Calculated properties

| Formula | Space group | System | Theory | Remark | Result |
|---|---|---|---|---|---|
| ScAl7N8 | Cm | Al-site Ag, ordered alloy, Wyckoff position 2a, coordinated by 4 N at an average distance of 1.91 Å | HSE | a charge may not be stable; the carriers may be the host's own | highest stable charge 4 e |
| non-crystalline In-Zn oxide of metal composition In:Zn = 1:3 | - | O atom (neighbours Zn at 1.94 Å (which has 4 O), Zn at 1.99 Å (4 O), Zn at 2.06 Å (4 O), Zn at 2.07 Å (4 O); 3.94 Å from the defect) at an O vacancy (charge 0; the missing O was bonded to 4 Zn; nearest metals Zn at 1.2 Å, Zn at 1.5 Å, Zn at 2.6 Å, Zn at 3.0 Å and Zn at 3.0 Å), 1 eV broadening applied, energy calibrant: measured ZnO peak | LAK with a full core hole on r²SCAN geometries | such values missed their lab check; a learned potential made the glass; it may ionize in a larger cell; includes a lasting rearrangement of the glass | onset of the O K-edge absorption (where the cross-section reaches 0.25 Mb) 531.73 eV; centroid of the O K-edge absorption (over 528 to 548 eV) 538.47 eV; peak energy of the O K-edge absorption (1st of 3 peaks) 534.5 eV; peak energy of the O K-edge absorption (2nd of 3 peaks) 539.0 eV; peak energy of the O K-edge absorption (3rd of 3 peaks) 546.1 eV |
| adsorbed layer of AlCl on Al-terminated Ni2Al3(10-11) | - | 1.21 nm² surface supercell | rev-vdW-DF2 | not checked against measurements; lies above a mixture of thinner and denser layers in rev-vdW-DF2 | mean adsorption energy per adsorbate (negative if bound) (4.1 per nm²) -2.05 eV |
| wurtzite AlN | P63mc | O on N's site next to Zr on Al's site, charge -2, atom: O with 3 Al at 1.79 to 1.98 Å, 1 Zr at 2.10 Å and 1 N at 2.30 Å, part of the defect | r²SCAN ΔSCF | such values missed their lab check | core-level O 1s binding-energy shift (relative to O on N's site at charge +1) -4.32 eV; initial-state part of the O 1s shift (relative to O on N's site at charge +1) -4.16 eV; final-state (screening) part of the O 1s shift (relative to O on N's site at charge +1) -0.16 eV |
| gaseous [AlMe2Cl]2 | - | name: chlorodimethylaluminium dimer | G0W0@ωB97X-D3(BJ)//ωB97X-D3(BJ) | not checked against measurements | binding energy of occupied level 14 (counted from the highest, with levels of like energy grouped) 25.8 eV |
| initially bare hexagonal La2O3(0001), after replacing 0.8 O per nm² by 2 F each | - | reaction O(surface) + F2(g) → 2 F(surface) + 1/2 O2(g), 1.20 nm² cell | HSE06//r²SCAN+rVV10 | not checked against measurements | mean reaction energy (from zero up to this coverage) -5.51 eV |
| hafnium nitride | Fm-3m | free-standing [110] NW (diameter 1.05 nm), wire stoichiometry Hf12N12, 24 atoms in the 1D unit cell, temperature 300 K, axial current flow | PBEsol on rescaled r²SCAN geometries | not checked against measurements; another spin state competes | ballistic conductance 4.31 G₀; ballistic conductance per cross-sectional area 0.391 ×10¹⁵ S/m²; ratio to the bulk's ballistic conductance per area 0.334; ratio to the bulk's conductivity (at the same constant relaxation time) 0.158; share of the ballistic conductance in the majority spin channel 44 % |
| interstitial B at the Si-terminated NiSi2(111) ∥ Ta-terminated WC-prototype TaN(0001) coincidence interface | - | A = 0.88 nm² per solute, coincidence lattice of 7:12 surface meshes, azimuthal rotation 10.9°, TaN strained by -1% and -1% | GGA-PBEsol | not checked against measurements; an idealized interface, with no sites tried inside the TaN | segregation energy from an interstitial site in bulk NiSi2 (negative if bound) (most stable site) -3.41 eV |
| the first transition state in the aqueous cleavage of the Si-Si bond of Si(OH)-Si at a corner of a ten-atom cage cut from silicon and capped with H, as on a (111) face (a cluster model of silicon) by water (helped by H3PO4) | - | 3 further explicit waters, etchant at 1 mol/L, associative path; at this point: Si-O forms and H transfer | B3LYP-D4/C-PCM | - | Si-Si distance (bond to the leaving group) 2.559 Å; magnitude of the imaginary frequency 415 cm-1; Si-O distance (forming bond) 1.875 Å; angle between the forming bond and the bond to the leaving group 177 degrees |
| copper dialuminide | I4/mcm | C16-type structure, tensile axis [001], uniaxial stress state | r²SCAN | not checked against measurements; the functionals may not fail in the same way | engineering tensile strain at the peak stress 6.2 % |
| MgO | Fm-3m | Li on Mg's site next to a vacancy of Mg, charge -1, spin 1, about C2v symmetry, nucleus: O with 4 Mg at 2.10 to 2.20 Å and 1 Li at 2.22 Å, with the most spin, mean of 2 alike | HSE | - | net p spin on the atom (in its PAW sphere) 0.646 electrons |
| one Zn_Si substitutional defect in the outermost atomic plane of the C49-TiSi2(021) surface with Si termination | - | axes a < c < b | rev-vdW-DF2 | the real surface would probably be partly covered by its own adatoms; metastable, as the impurity lies lower away from the site | height of Zn above the clean surface's top atoms 0.39 Å; displacement of Zn from the lattice site 0.43 Å; distance from Zn to the nearest Si 2.59 Å; distance from Zn to the nearest Ti 2.75 Å; Bader charge of Zn -0.15 e; largest displacement of a host atom 0.13 Å |
| non-crystalline In-Ga oxide of metal composition In:Ga = 1:5 | - | Ga atom (neighbours O at 1.85, 1.85, 1.85 and 1.90 Å; nearest metal In at 2.95 Å; 2.27 Å from the defect) at an O vacancy with one H 3.9 Å away (charge 0; as H on metal; the missing O was bonded to 1 In and 2 Ga; the metals nearest to the vacant site are Ga at 1.8 Å, In at 1.8 Å, Ga at 2.3 Å, In at 3.3 Å and Ga at 3.5 Å) | HSE06 on r²SCAN geometries | a learned potential made the glass; this form is never the stable one in HSE06 | net s spin on the atom (in its PAW sphere) -0.001 electrons; net p spin on the atom (in its PAW sphere) 0.000 electrons; net d spin on the atom (in its PAW sphere) 0.003 electrons |
| clean Al(111) single-crystal surface | - | ordered monolayer of the amine C4H11N (R-NH2 → RNH2*, R = butyl) | BEEF-vdW on rev-vdW-DF2 geometries | not checked against measurements; a thicker slab binds a little more weakly; a small difference, which magnifies errors | reaction energy per added molecule (on going from 3.63 to 4.15 per nm², negative if favourable) -0.4 eV; reaction energy per added molecule (on going from 4.15 to 4.84 per nm², negative if favourable) -0.2 eV |
| stibnite antimony trisulfide | Pnma | Sb-site Ag, Wyckoff position 4c, coordinated by 6 S at an average distance of 2.84 Å | r²SCAN+rVV10 | - | Bader charge of the Ag atom (defect charge +2) 0.57 e; Bader charge of the Ag atom (defect charge 0) 0.47 e; Bader charge of the Ag atom (defect charge -1) 0.52 e; Bader charge of the Ag atom (defect charge -2) 0.44 e; Bader charge of the Ag atom (defect charge -4) 0.38 e |
| non-crystalline In–Ga–Zn oxide with [In]:[Ga]:[Zn] = 1:3:6 | - | H atom (neighbours Ga at 1.63 Å (which has 4 O), In at 1.94 Å (5 O), Zn at 2.20 Å (3 O); nearest O at 2.39 and 2.39 Å) at an O vacancy holding one H (charge -1; as H on metal; the missing O was bonded to 1 In, 1 Ga and 2 Zn; nearest metals Zn at 1.6 Å, Zn at 1.8 Å, Ga at 2.2 Å, In at 2.3 Å and Zn at 2.6 Å) | LAK on r²SCAN geometries | such values missed their lab check, which had only other elements; a learned potential made the glass; it may ionize in a larger cell; metals trap two of the electrons, and in HSE06 such forms are almost never as stable as charge +1 | quadrupole coupling C_Q of ²H 0.059 MHz; field-gradient asymmetry η 0.67 |
| trinickel aluminide | Pm-3m | bound Br–vacancy pair, with the vacancy on the Ni site,, Br with 8 Ni and 4 Al neighbors, including Ni vacancy formation, chemical potentials from gaseous Br2 for Br and the pure element for Ni | r²SCAN | not checked against measurements; run without spin, though r2SCAN would give the crystal moments | solution energy (without zero-point energy) 2.87 eV; solution energy (with zero-point energy) 2.88 eV |
| GaAlAs2 (P-4m2) with Si on 3.12% of the As sites (6.8×10²⁰ cm⁻³) | - | ordered alloy, periodic array of neutral dopants, at the undoped r2SCAN lattice, no spin-orbit coupling | r²SCAN | not checked against measurements | number of free holes per dopant 1 |
| molybdenum disilicide | - | (3 3 -2) surface plane, C11b structure, unreconstructed step edge on a vicinal of (110), 3rd-lowest-energy termination (PBEsol, μ at the midpoint between the pure-element limits), minimum coordination 5 on Mo, 1 Si atom per period missing compared with bulk and terraces | r²SCAN+rVV10 on rescaled PBEsol geometries | not checked against measurements; run without spin, though a magnetic state lies lower | work function 3.8 eV |
| amorphous In-Ga-Zn oxide (In:Ga:Zn = 5:1:3) | - | O atom (bonded to 2 In and 1 Ga; 3.23 Å from the defect) at an O vacancy (charge +2; the missing O was bonded to 2 In and 2 Zn; nearest metals Zn at 1.8 Å, Zn at 2.0 Å, In at 2.4 Å, In at 2.4 Å and Ga at 3.1 Å) | LAK on r²SCAN geometries | such values missed their lab check; a learned potential made the glass; includes a lasting rearrangement of the glass | quadrupole coupling C_Q of ¹⁷O 4.22 MHz |
| m-hafnium oxide | - | O-site S complexed with Hf-site Sn, charge -2, on the O site with 3 Hf at 2.04 to 2.14 Å, atom: S with 4 Hf at 2.38 to 3.13 Å, 1 Sn at 2.65 Å and 8 O at 2.65 to 3.04 Å, part of the defect | HSE06 ΔSCF on r²SCAN geometries | such values missed their lab check, which had only other elements | core-level S 2p binding-energy shift (relative to S on O's site at charge 0) -0.56 eV |
| Hf0.5Zr0.5O2:Y (Pca2₁, 12.5% cation-site substitution, 3.12% of O sites vacant for charge balance) | - | (001) film with εxx = εyy = +2% in the film plane, one Hf14Zr14Y4O62 SQS supercell, homogeneous reversal via space group Pbcm, O atoms traversing the cation planes | HSE06 on r²SCAN+rVV10 geometries | - | computed band gap (at the transition state) 4.7 eV |
| Si vacancy with 2 N in place of 2 C beside it near the interface of SiO2 on the polar faces of 4H-SiC | - | depth 3.2 Å in the 4H-SiC, SiO2 on Si-face (0001), interface 1 | r²SCAN | one site in one model; the same calculation in HSE06 missed its lab check | transition level above valence band of 4H-SiC (-1/-2) 1.84 eV |
| α-arsenic telluride | - | As-site vanadium, 4i Wyckoff site, 6 Te neighbours, mean distance 2.87 Å, most favourable growth conditions, Δμ_V = -1.64 eV and Δμ_As = 0 eV relative to the elemental phases | r²SCAN+rVV10 with HSE06 band edges | the defect may not keep this charge in a larger cell; not checked against measurements | formation energy with Fermi level at valence band top (charge +1) 0.40 eV |